Relaxed structures from a DFT study of atomic N adsorbed on Ru/Si-terminated CsCl-type RuSi(110) precovered with 14.4 Si per nm²

They can include metastable forms and reference structures, such as a clean host or a free molecule. Learned potentials proposed many of the starting structures, and made any amorphous part.

A slab (NRu32Si46), relaxed in rev-vdW-DF2 with the first 32 atoms held:
79
Lattice="10.1525 0 0 -3.3842 9.5719 0 0 0 22.5" pbc="T T F"
Ru 0.846 1.196 6
Si 3.384 1.196 6
Ru 5.922 1.196 6
Si 8.46 1.196 6
Si 0 3.59 6
Ru 2.538 3.59 6
Si 5.076 3.59 6
Ru 7.614 3.59 6
Ru -0.846 5.982 6
Si 1.692 5.982 6
Ru 4.23 5.982 6
Si 6.768 5.982 6
Si -1.692 8.375 6
Ru 0.846 8.375 6
Si 3.384 8.375 6
Ru 5.922 8.375 6
Si 0 0 8.072
Ru 2.538 0 8.072
Si 5.076 0 8.072
Ru 7.614 0 8.072
Ru -0.846 2.393 8.072
Si 1.692 2.393 8.072
Ru 4.23 2.393 8.072
Si 6.768 2.393 8.072
Si -1.692 4.786 8.072
Ru 0.846 4.786 8.072
Si 3.384 4.786 8.072
Ru 5.922 4.786 8.072
Ru -2.538 7.179 8.072
Si 0 7.179 8.072
Ru 2.538 7.179 8.072
Si 5.076 7.179 8.072
Si 0.002 3.575 10.134
Ru 2.542 3.586 10.132
Ru 7.599 3.586 10.104
Ru -0.842 5.978 10.088
Si 1.706 5.985 10.136
Si 6.768 5.981 10.118
Si -1.694 8.374 10.118
Ru 0.843 8.39 10.104
Ru 0.852 1.182 10.169
Si 3.384 1.207 10.159
Ru 5.932 1.189 10.174
Si 8.466 1.199 10.203
Si 5.066 3.583 10.159
Ru 4.243 5.98 10.172
Si 3.382 8.368 10.206
Ru 5.882 8.402 10.203
Ru 0.848 4.784 12.144
Si 8.436 4.788 12.087
Ru -2.489 7.141 12.14
Si -0.012 7.197 12.086
Ru 4.216 2.398 12.241
Si 6.8 2.404 12.165
Ru -0.86 2.494 12.18
Ru 5.935 4.768 12.21
Si 5.133 7.115 12.22
Ru 2.434 7.161 12.186
Si -3.312 9.54 12.219
Si 1.686 9.541 12.16
Ru -0.833 9.561 12.21
Si 1.711 2.396 12.255
Si 3.386 4.766 12.253
Ru 7.585 0.023 12.373
Si -0.57 4.275 14.239
Si 0.846 6.28 14.241
Si 3.775 0.667 14.296
Si 5.699 3.383 14.295
Si 9.349 0.464 14.409
Si 7.299 5.144 14.375
Si 4.368 7.758 14.407
Si -0.737 8.143 14.37
Si 7.314 1.602 14.502
Si 0.693 2.295 14.464
Si 3.132 5.742 14.467
Si 7.218 7.449 14.549
Si 2.599 9.279 14.486
Si 3.321 3.027 14.577
N 5.877 8.399 15.176

A slab (NRu32Si46), relaxed in rev-vdW-DF2 with the first 32 atoms held:
79
Lattice="10.1525 0 0 -3.3842 9.5719 0 0 0 22.5" pbc="T T F"
Ru 0.846 1.196 6
Si 3.384 1.196 6
Ru 5.922 1.196 6
Si 8.46 1.196 6
Si 0 3.59 6
Ru 2.538 3.59 6
Si 5.076 3.59 6
Ru 7.614 3.59 6
Ru -0.846 5.982 6
Si 1.692 5.982 6
Ru 4.23 5.982 6
Si 6.768 5.982 6
Si -1.692 8.375 6
Ru 0.846 8.375 6
Si 3.384 8.375 6
Ru 5.922 8.375 6
Si 0 0 8.072
Ru 2.538 0 8.072
Si 5.076 0 8.072
Ru 7.614 0 8.072
Ru -0.846 2.393 8.072
Si 1.692 2.393 8.072
Ru 4.23 2.393 8.072
Si 6.768 2.393 8.072
Si -1.692 4.786 8.072
Ru 0.846 4.786 8.072
Si 3.384 4.786 8.072
Ru 5.922 4.786 8.072
Ru -2.538 7.179 8.072
Si 0 7.179 8.072
Ru 2.538 7.179 8.072
Si 5.076 7.179 8.072
Ru 0.845 1.202 10.14
Ru 5.901 1.19 10.132
Ru 2.531 3.585 10.141
Si 5.082 3.612 10.138
Ru 7.621 3.567 10.112
Ru 4.21 5.995 10.122
Si 6.786 6.006 10.121
Ru 0.844 8.355 10.146
Ru 5.936 8.36 10.132
Si 3.396 1.218 10.185
Si 8.426 1.18 10.157
Si -0.023 3.554 10.184
Si 1.678 5.947 10.19
Ru -0.854 5.974 10.159
Si 3.363 8.336 10.155
Si -1.67 8.388 10.185
Si 10.139 0.017 12.098
Ru 5.974 4.862 12.101
Si 5.079 0.025 12.199
Ru 2.585 0.054 12.22
Ru 9.208 2.283 12.234
Si 1.708 2.361 12.245
Si 6.754 2.411 12.194
Ru 4.277 2.494 12.225
Si -1.697 4.796 12.228
Si 3.371 4.806 12.195
Si 0.017 7.17 12.203
Ru 4.171 9.474 12.171
Ru 0.777 4.649 12.252
Ru 2.495 7.091 12.252
Si 5.102 7.177 12.258
Ru -2.507 7.256 12.275
Si 6.588 0.677 14.415
Si -2.325 8.485 14.402
Si 4.401 1.529 14.512
Si -0.217 1.631 14.526
Si 7.859 2.628 14.499
Si 3.949 3.917 14.528
Si 6.36 4.459 14.473
Si 0.015 5.322 14.533
Si 3.636 6.526 14.486
Si 1.363 7.252 14.508
Si 4.891 8.678 14.465
Si 1.423 3.432 14.587
Si 7.93 6.159 14.623
Si -0.119 9.115 14.621
N 6.454 9.45 14.984

A slab (NRu32Si46), relaxed in rev-vdW-DF2 with the first 32 atoms held:
79
Lattice="10.1525 0 0 -3.3842 9.5719 0 0 0 22.5" pbc="T T F"
Ru 0.846 1.196 6
Si 3.384 1.196 6
Ru 5.922 1.196 6
Si 8.46 1.196 6
Si 0 3.59 6
Ru 2.538 3.59 6
Si 5.076 3.59 6
Ru 7.614 3.59 6
Ru -0.846 5.982 6
Si 1.692 5.982 6
Ru 4.23 5.982 6
Si 6.768 5.982 6
Si -1.692 8.375 6
Ru 0.846 8.375 6
Si 3.384 8.375 6
Ru 5.922 8.375 6
Si 0 0 8.072
Ru 2.538 0 8.072
Si 5.076 0 8.072
Ru 7.614 0 8.072
Ru -0.846 2.393 8.072
Si 1.692 2.393 8.072
Ru 4.23 2.393 8.072
Si 6.768 2.393 8.072
Si -1.692 4.786 8.072
Ru 0.846 4.786 8.072
Si 3.384 4.786 8.072
Ru 5.922 4.786 8.072
Ru -2.538 7.179 8.072
Si 0 7.179 8.072
Ru 2.538 7.179 8.072
Si 5.076 7.179 8.072
Ru 0.852 1.196 10.131
Ru 2.558 3.584 10.117
Si 5.109 3.635 10.137
Ru 7.61 3.597 10.119
Ru 4.246 5.984 10.149
Si -1.669 8.408 10.143
Ru 0.836 8.383 10.135
Ru 5.928 8.378 10.136
Si 8.42 1.144 10.159
Si 3.416 1.226 10.152
Ru 5.913 1.195 10.166
Si -0.028 3.546 10.152
Si 1.657 5.941 10.156
Ru -0.849 5.976 10.156
Si 6.808 6.022 10.173
Si 3.351 8.338 10.184
Si 3.337 4.813 12.138
Si 0.01 0.024 12.206
Ru 2.624 0.165 12.232
Ru 9.152 2.25 12.174
Si 1.652 2.361 12.151
Si 6.72 2.462 12.156
Ru 4.31 2.556 12.249
Ru 0.788 4.577 12.209
Si -1.638 4.74 12.195
Ru 6.037 4.908 12.236
Ru 2.395 7.041 12.2
Si 5.079 7.146 12.206
Si -0.024 7.216 12.177
Ru -2.454 7.342 12.232
Ru 4.157 9.382 12.236
Si 5.083 0.002 12.272
Si 3.511 1.502 14.315
Si 7.608 5.894 14.323
Si -0.202 1.339 14.43
Si 7.684 1.96 14.376
Si 4.033 4.002 14.385
Si 3.31 6.294 14.412
Si 6.204 0.124 14.531
Si 1.125 3.265 14.55
Si -0.227 5.185 14.452
Si 1.09 7.156 14.475
Si 4.683 8.21 14.488
Si 7.166 8.369 14.497
Si 6.35 3.964 14.601
Si -0.606 8.904 14.594
N 2.769 2.97 15.121
